With r²SCAN, we obtain for Ni4Ca3Si4N3 (#139) a lowest antisite pair formation energy of 2.72 eV.
With r²SCAN, we obtain for Ga2Cu2Y (#139) (elements: metals) a lowest antisite pair formation energy of 0.48 eV.
Calculations on Y11Mg9Co4 (Cmmm) with r²SCAN yield a lowest antisite pair formation energy of 0.13 eV.
With r²SCAN, we obtain for CoNdAsH (#129) (remark: another defect is cheaper) a lowest antisite pair formation energy of 3.87 eV.
With r2SCANh, we obtain for wurtz-stannite copper zinc silicon sulfide (elements: metals) a lowest antisite pair formation energy of 0.24 eV.
Calculations on NbAgRb2Se4 (#70) with r2SCAN+rVV10 (remark: another defect is cheaper) yield a lowest antisite pair formation energy of 2.13 eV.
With r²SCAN, we obtain for Co2Fe3 (#139) (elements: metals) a lowest antisite pair formation energy of 0.34 eV.
Calculations on Mn2PrGeSi (#107) with r²SCAN yield a lowest antisite pair formation energy of -0.04 eV.
With r²SCAN, we obtain for GaRh6LaGe3 (#187) (elements: metals) a lowest antisite pair formation energy of -0.10 eV.
With r²SCAN, we obtain for Sc2CaTe4 (#166) (elements: metals) a lowest antisite pair formation energy of 1.00 eV.
With r²SCAN, we obtain for Tm3Mg2Al (P-3m1) (elements: metals) a lowest antisite pair formation energy of -0.07 eV.
With r²SCAN, we obtain for CsCl-type CdSc a lowest antisite pair formation energy of 1.43 eV.
Calculations on Zn2Fe (#63) with r²SCAN yield a lowest antisite pair formation energy of 0.48 eV.
Calculations on SnNiCoMn (#129) (elements: metals) with r²SCAN yield a lowest antisite pair formation energy of 0.15 eV.
With r²SCAN, we obtain for CdLu2S4 (#227) a lowest antisite pair formation energy of 1.32 eV.
Calculations on Co3Fe13 (#221) (elements: metals) with r²SCAN yield a lowest antisite pair formation energy of -0.18 eV.
Calculations on PdCs2As2 (#63) with r²SCAN (remark: another defect is cheaper) yield a lowest antisite pair formation energy of 2.78 eV.
Calculations on GaCdCuS3 (#8) with r²SCAN yield a lowest antisite pair formation energy of 0.26 eV.
With r²SCAN, we obtain for Na2ZnTe2 (Ibam) (elements: metals) a lowest antisite pair formation energy of 1.17 eV.
With r2SCAN+rVV10, we obtain for InBi3S6 (#11) (elements: metals) a lowest antisite pair formation energy of -0.03 eV.
Calculations on MoMn2B4 (Immm) with r²SCAN yield a lowest antisite pair formation energy of 0.75 eV.
With r²SCAN, we obtain for Al2CTe (I-42d) a lowest antisite pair formation energy of 5.72 eV.
Calculations on ZrCuKS3 (#63) with HSE06 yield a lowest antisite pair formation energy of 2.08 eV.
Calculations on NaCuZrS3 (Cmcm) with HSE06 yield a lowest antisite pair formation energy of 1.83 eV.